First-principles data

compound, symmetry, system, functional, lattice constant a [Å], lattice constant b [Å], lattice constant c [Å], mean distance from the doped site to its 10 nearest neighbours [Å], change in volume per atom [%]
Ti7Sn4, C2/m, "Ga substituting for Sn (10-fold site), 1 in 12", r²SCAN, 9.844, 5.687, 8.055, 2.759, -1.132